First-principles data

| Crystal | Case | Functional | Remark | Result |
|---|---|---|---|---|
| substrate-free HfO2 film 8 cation layers thick, cut parallel to the (100) plane of the tetragonal P42/nmc crystal | Miller indices referred to a 3.6 × 3.6 × 5.2 Å cell, under +3% biaxial strain, clean surfaces | one-shot HSE06 on r2SCAN+rVV10 orbitals and geometries | not checked against measurements; the film left that phase as it relaxed, and what it became depends on the search; the k-mesh can miss a band edge | mean ionization potential (IP) of the top and bottom surfaces 6.89 eV; electron affinity averaged over both surfaces 1.42 eV; computed E_gap (counting any surface states) 5.5 eV |
| Pca2_1 Hf0.5Zr0.5O2 (010) slab in vacuum (6 cation layers) | c is the polar axis, cation planes alternate between Hf and Zr, 2×1 surface unit cell, nothing adsorbed | one-shot HSE06 on r2SCAN+rVV10 orbitals and geometries | this method missed its lab check; the k-mesh can miss a band edge | ionisation energy from the bulk band edge (mean of both faces) 9.14 eV |
| Pca2_1 ZrO2 (110) slab in vacuum (5 cation layers) | without surface passivation, polar axis along [001] | HSE06 on r2SCAN+rVV10 geometries | this method missed its lab check; the k-mesh can miss a band edge | ionization energy from the bulk VBM at the surface with the higher vacuum level 6.91 eV; ionisation potential from the bulk valence band maximum at the lower-vacuum-level face 6.78 eV |